Calculated properties

Task: estimate the PBEsol ΔSCF on r2SCAN+rVV10 geometries result for a surface Hf atom (bonded to 4 F and O, and to N of the adsorbate; 0.1 Å above the adsorbate-free surface's top heavy atom) beside intact adsorbed Hf(NEtMe)4 on fluorinated monoclinic HfO2(-111) surface (18.3 F/nm²) (θ = 0.76 nm⁻²) (remark: its lab check passed, but had no case like this; the surface is metastable, as it has a lower form; a bond of the surface opens; less sure, as electrons probably drifted into a level that the hole pulls down; less sure for a transition metal in a compound).
Answer: Hf 4f7/2 core-level shift with respect to the substrate line 0.40 eV